Computed values

Compound; Case; Method; Shortest W-Al distance [Å]; Shortest W-Sc distance [Å]; Expansion normal to the boundary, relative to the clean one [Å]
W substituting for Al at the Σ5 (310)[001] symmetric tilt grain boundary in L12 Al3Sc; 0.95 solute atoms per nm²; r²SCAN; 2.58; 3.06; -0.01